We ran DFT-HSE06 on Mn migration by the interstitial mechanism in cubic BAs (F-43m) (path: the lowest for long-range travel, charge 0) (remark: not checked against measurements) and found that its lowest principal value of the migration dipole tensor, P_saddle − ⟨P_ground⟩ with the ground state averaged over its orientations (positive when it dilates the lattice) is -3.5 eV, its middle eigenvalue of ΔP = P_saddle − ⟨P_ground state⟩, with ⟨ ⟩ the average over orientations (positive for lattice expansion) is 2.9 eV and its largest eigenvalue of ΔP_ij = P_ij(saddle) − ⟨P_ij(ground state)⟩ averaged over orientations (positive for lattice expansion) is 14.0 eV.
When interstitial carbon diffusion in hafnium silicate (I4₁/amd, no. 141) (path: the lowest for long-range travel along one line, charge +4) is calculated with DFT-PBEsol (remark: a rival form or path lies close; not checked against measurements), the lowest principal value of the migration dipole tensor, P_saddle − ⟨P_ground⟩ with the ground state averaged over its orientations (positive when it dilates the lattice) is -11.5 eV, the middle eigenvalue of ΔP = P_saddle − ⟨P_ground state⟩, with ⟨ ⟩ the average over orientations (positive for lattice expansion) is 4.7 eV and the largest eigenvalue of ΔP_ij = P_ij(saddle) − ⟨P_ij(ground state)⟩ averaged over orientations (positive for lattice expansion) is 9.1 eV.
When interstitial gallium diffusion in theta-alumina (path: the lowest for long-range travel along one line, charge +3) is calculated with DFT-r2SCAN (remark: a rival form or path lies close; not checked against measurements), the lowest principal value of the migration dipole tensor, P_saddle − ⟨P_ground⟩ with the ground state averaged over its orientations (positive when it dilates the lattice) is -5.2 eV, the middle eigenvalue of ΔP = P_saddle − ⟨P_ground state⟩, with ⟨ ⟩ the average over orientations (positive for lattice expansion) is -2.3 eV and the largest eigenvalue of ΔP_ij = P_ij(saddle) − ⟨P_ij(ground state)⟩ averaged over orientations (positive for lattice expansion) is 5.0 eV.
When migration of the Ni_Ta–V_Ta pair in WC-type tantalum nitride (path: the lowest for long-range travel within one plane) is calculated with DFT-PBEsol (remark: a rival form or path lies close; not checked against measurements), the lowest principal value of the migration dipole tensor, P_saddle − ⟨P_ground⟩ with the ground state averaged over its orientations (positive when it dilates the lattice) is -9.2 eV, the middle eigenvalue of ΔP = P_saddle − ⟨P_ground state⟩, with ⟨ ⟩ the average over orientations (positive for lattice expansion) is 0.6 eV and the largest eigenvalue of ΔP_ij = P_ij(saddle) − ⟨P_ij(ground state)⟩ averaged over orientations (positive for lattice expansion) is 15.2 eV.
When interstitial gold diffusion in α-quartz germanium dioxide (P3₁21, no. 152) (path: the lowest for long-range travel along one line, charge +1) is calculated with DFT-HSE06 (remark: a rival form or path lies close; not checked against measurements), the lowest principal value of the migration dipole tensor, P_saddle − ⟨P_ground⟩ with the ground state averaged over its orientations (positive when it dilates the lattice) is -3.2 eV, the middle eigenvalue of ΔP = P_saddle − ⟨P_ground state⟩, with ⟨ ⟩ the average over orientations (positive for lattice expansion) is 1.1 eV and the largest eigenvalue of ΔP_ij = P_ij(saddle) − ⟨P_ij(ground state)⟩ averaged over orientations (positive for lattice expansion) is 4.4 eV.
When interstitial platinum diffusion in tetragonal rutile tin dioxide (path: the lowest for long-range travel along one line, charge +2) is calculated with DFT-r2SCAN (remark: not checked against measurements), the lowest principal value of the migration dipole tensor, P_saddle − ⟨P_ground⟩ with the ground state averaged over its orientations (positive when it dilates the lattice) is -2.7 eV, the middle eigenvalue of ΔP = P_saddle − ⟨P_ground state⟩, with ⟨ ⟩ the average over orientations (positive for lattice expansion) is 0.1 eV and the largest eigenvalue of ΔP_ij = P_ij(saddle) − ⟨P_ij(ground state)⟩ averaged over orientations (positive for lattice expansion) is 0.1 eV.
We ran DFT-HSE06 on interstitial bromine diffusion in aluminum arsenide (path: the lowest for long-range travel, charge +1) (remark: not checked against measurements) and found that its lowest principal value of the migration dipole tensor, P_saddle − ⟨P_ground⟩ with the ground state averaged over its orientations (positive when it dilates the lattice) is -0.1 eV, its middle eigenvalue of ΔP = P_saddle − ⟨P_ground state⟩, with ⟨ ⟩ the average over orientations (positive for lattice expansion) is 0.1 eV and its largest eigenvalue of ΔP_ij = P_ij(saddle) − ⟨P_ij(ground state)⟩ averaged over orientations (positive for lattice expansion) is 7.0 eV.
We ran DFT-r2SCAN on interstitial vanadium diffusion in zinc-blende SiGe (an ordered alloy, path: the lowest for long-range travel, charge 0) (remark: a change of spin could lower the barrier; not checked against measurements) and found that its lowest principal value of the migration dipole tensor, P_saddle − ⟨P_ground⟩ with the ground state averaged over its orientations (positive when it dilates the lattice) is 3.2 eV, its middle eigenvalue of ΔP = P_saddle − ⟨P_ground state⟩, with ⟨ ⟩ the average over orientations (positive for lattice expansion) is 6.2 eV and its largest eigenvalue of ΔP_ij = P_ij(saddle) − ⟨P_ij(ground state)⟩ averaged over orientations (positive for lattice expansion) is 10.1 eV.
We ran DFT-r2SCAN on interstitial gold diffusion in bixbyite yttrium oxide (path: the lowest for long-range travel, charge -1) (remark: a rival form or path lies close; not checked against measurements) and found that its lowest principal value of the migration dipole tensor, P_saddle − ⟨P_ground⟩ with the ground state averaged over its orientations (positive when it dilates the lattice) is -9.1 eV, its middle eigenvalue of ΔP = P_saddle − ⟨P_ground state⟩, with ⟨ ⟩ the average over orientations (positive for lattice expansion) is -3.7 eV and its largest eigenvalue of ΔP_ij = P_ij(saddle) − ⟨P_ij(ground state)⟩ averaged over orientations (positive for lattice expansion) is 5.0 eV.
When interstitial boron diffusion in zircon (ZrSiO₄) (path: the lowest for long-range travel, charge -1) is calculated with DFT-HSE06 (remark: a rival form or path lies close; not checked against measurements), the lowest principal value of the migration dipole tensor, P_saddle − ⟨P_ground⟩ with the ground state averaged over its orientations (positive when it dilates the lattice) is -18.1 eV, the middle eigenvalue of ΔP = P_saddle − ⟨P_ground state⟩, with ⟨ ⟩ the average over orientations (positive for lattice expansion) is -7.0 eV and the largest eigenvalue of ΔP_ij = P_ij(saddle) − ⟨P_ij(ground state)⟩ averaged over orientations (positive for lattice expansion) is 8.6 eV.
We ran DFT-PBEsol on interstitial helium diffusion in nickel (path: the lowest for long-range travel) (remark: the same calculation in RPBE missed its lab check) and found that its lowest principal value of the migration dipole tensor, P_saddle − ⟨P_ground⟩ with the ground state averaged over its orientations (positive when it dilates the lattice) is -1.0 eV, its middle eigenvalue of ΔP = P_saddle − ⟨P_ground state⟩, with ⟨ ⟩ the average over orientations (positive for lattice expansion) is -0.5 eV and its largest eigenvalue of ΔP_ij = P_ij(saddle) − ⟨P_ij(ground state)⟩ averaged over orientations (positive for lattice expansion) is 0.8 eV.
When interstitial bromine diffusion in gallium phosphide (path: the lowest for long-range travel, charge +1) is calculated with DFT-PBEsol (remark: not checked against measurements), the lowest principal value of the migration dipole tensor, P_saddle − ⟨P_ground⟩ with the ground state averaged over its orientations (positive when it dilates the lattice) is -0.9 eV, the middle eigenvalue of ΔP = P_saddle − ⟨P_ground state⟩, with ⟨ ⟩ the average over orientations (positive for lattice expansion) is -0.1 eV and the largest eigenvalue of ΔP_ij = P_ij(saddle) − ⟨P_ij(ground state)⟩ averaged over orientations (positive for lattice expansion) is 7.7 eV.
When Br migration by the interstitial mechanism in hexagonal La2O3 (P-3m1) (path: the lowest for long-range travel within one plane, charge +1) is calculated with DFT-HSE06 (remark: not checked against measurements), the lowest principal value of the migration dipole tensor, P_saddle − ⟨P_ground⟩ with the ground state averaged over its orientations (positive when it dilates the lattice) is -9.7 eV, the middle eigenvalue of ΔP = P_saddle − ⟨P_ground state⟩, with ⟨ ⟩ the average over orientations (positive for lattice expansion) is -4.2 eV and the largest eigenvalue of ΔP_ij = P_ij(saddle) − ⟨P_ij(ground state)⟩ averaged over orientations (positive for lattice expansion) is 2.2 eV.
When Mg migration by the interstitial mechanism in zinc-blende ZnS (F-43m) (path: the lowest for long-range travel, charge +2) is calculated with DFT-HSE06 (remark: a rival form or path lies close; not checked against measurements), the lowest principal value of the migration dipole tensor, P_saddle − ⟨P_ground⟩ with the ground state averaged over its orientations (positive when it dilates the lattice) is -2.2 eV, the middle eigenvalue of ΔP = P_saddle − ⟨P_ground state⟩, with ⟨ ⟩ the average over orientations (positive for lattice expansion) is 2.9 eV and the largest eigenvalue of ΔP_ij = P_ij(saddle) − ⟨P_ij(ground state)⟩ averaged over orientations (positive for lattice expansion) is 2.9 eV.
We ran DFT-r2SCAN on interstitial tantalum diffusion in 3C-silicon carbide (path: the lowest for long-range travel, charge +4) (remark: not checked against measurements) and found that its lowest principal value of the migration dipole tensor, P_saddle − ⟨P_ground⟩ with the ground state averaged over its orientations (positive when it dilates the lattice) is -4.2 eV, its middle eigenvalue of ΔP = P_saddle − ⟨P_ground state⟩, with ⟨ ⟩ the average over orientations (positive for lattice expansion) is 3.6 eV and its largest eigenvalue of ΔP_ij = P_ij(saddle) − ⟨P_ij(ground state)⟩ averaged over orientations (positive for lattice expansion) is 7.8 eV.
We ran DFT-HSE06 on migration of the Al_Sc–V_Sc pair in cubic scandium oxide (Ia3̄, no. 206) (path: the lowest for long-range travel, charge -3) (remark: a rival form or path lies close; the pair may not be bound; not checked against measurements) and found that its lowest principal value of the migration dipole tensor, P_saddle − ⟨P_ground⟩ with the ground state averaged over its orientations (positive when it dilates the lattice) is -8.5 eV, its middle eigenvalue of ΔP = P_saddle − ⟨P_ground state⟩, with ⟨ ⟩ the average over orientations (positive for lattice expansion) is 0.8 eV and its largest eigenvalue of ΔP_ij = P_ij(saddle) − ⟨P_ij(ground state)⟩ averaged over orientations (positive for lattice expansion) is 9.1 eV.
When O migration by the interstitial mechanism in ZnTe (F-43m) (path: the lowest for long-range travel, charge -2) is calculated with DFT-HSE06 (remark: not checked against measurements), the lowest principal value of the migration dipole tensor, P_saddle − ⟨P_ground⟩ with the ground state averaged over its orientations (positive when it dilates the lattice) is -10.4 eV, the middle eigenvalue of ΔP = P_saddle − ⟨P_ground state⟩, with ⟨ ⟩ the average over orientations (positive for lattice expansion) is -6.6 eV and the largest eigenvalue of ΔP_ij = P_ij(saddle) − ⟨P_ij(ground state)⟩ averaged over orientations (positive for lattice expansion) is 4.9 eV.
When interstitial chromium diffusion in calcium fluoride (Fm3̄m, no. 225) (path: the lowest for long-range travel, charge +3) is calculated with DFT-PBEsol (remark: the supercell may bias an open shell's anisotropy; not checked against measurements), the lowest principal value of the migration dipole tensor, P_saddle − ⟨P_ground⟩ with the ground state averaged over its orientations (positive when it dilates the lattice) is -1.9 eV, the middle eigenvalue of ΔP = P_saddle − ⟨P_ground state⟩, with ⟨ ⟩ the average over orientations (positive for lattice expansion) is 2.0 eV and the largest eigenvalue of ΔP_ij = P_ij(saddle) − ⟨P_ij(ground state)⟩ averaged over orientations (positive for lattice expansion) is 10.1 eV.
We ran DFT-r2SCAN on Ca migration by the vacancy mechanism in zinc-blende InP (F-43m) (path: the lowest for long-range travel, on In's site, paired with a vacancy of In, charge -4) (remark: the pair may not be bound; a rival form or path lies close; this method missed its lab check) and found that its lowest principal value of the migration dipole tensor, P_saddle − ⟨P_ground⟩ with the ground state averaged over its orientations (positive when it dilates the lattice) is -7.9 eV, its middle eigenvalue of ΔP = P_saddle − ⟨P_ground state⟩, with ⟨ ⟩ the average over orientations (positive for lattice expansion) is -0.1 eV and its largest eigenvalue of ΔP_ij = P_ij(saddle) − ⟨P_ij(ground state)⟩ averaged over orientations (positive for lattice expansion) is 2.3 eV.
When migration of the Sc_B–V_B pair in boron nitride (F4̄3m, no. 216) (path: the lowest for long-range travel, charge -3) is calculated with DFT-HSE06 (remark: not checked against measurements), the lowest principal value of the migration dipole tensor, P_saddle − ⟨P_ground⟩ with the ground state averaged over its orientations (positive when it dilates the lattice) is -23.9 eV, the middle eigenvalue of ΔP = P_saddle − ⟨P_ground state⟩, with ⟨ ⟩ the average over orientations (positive for lattice expansion) is 1.2 eV and the largest eigenvalue of ΔP_ij = P_ij(saddle) − ⟨P_ij(ground state)⟩ averaged over orientations (positive for lattice expansion) is 23.9 eV.
We ran DFT-PBEsol on migration of the In_Ta–V_Ta pair in rock-salt tantalum carbide (Fm3̄m, no. 225) (path: the lowest for long-range travel) (remark: a rival form or path lies close; not checked against measurements) and found that its lowest principal value of the migration dipole tensor, P_saddle − ⟨P_ground⟩ with the ground state averaged over its orientations (positive when it dilates the lattice) is 2.5 eV, its middle eigenvalue of ΔP = P_saddle − ⟨P_ground state⟩, with ⟨ ⟩ the average over orientations (positive for lattice expansion) is 9.1 eV and its largest eigenvalue of ΔP_ij = P_ij(saddle) − ⟨P_ij(ground state)⟩ averaged over orientations (positive for lattice expansion) is 33.5 eV.
We ran DFT-r2SCAN on interstitial fluorine diffusion in zinc selenide (path: the lowest for long-range travel, charge -1) (remark: not checked against measurements) and found that its lowest principal value of the migration dipole tensor, P_saddle − ⟨P_ground⟩ with the ground state averaged over its orientations (positive when it dilates the lattice) is -4.1 eV, its middle eigenvalue of ΔP = P_saddle − ⟨P_ground state⟩, with ⟨ ⟩ the average over orientations (positive for lattice expansion) is -2.4 eV and its largest eigenvalue of ΔP_ij = P_ij(saddle) − ⟨P_ij(ground state)⟩ averaged over orientations (positive for lattice expansion) is 4.7 eV.